Calculated properties

crystal, symmetry, method, calculated E_gap [eV]
CsHgSbTe3, "Cc, monoclinic", HSE06, 0.8
CuMgNi3O5, "C2, monoclinic", r²SCAN, 1.0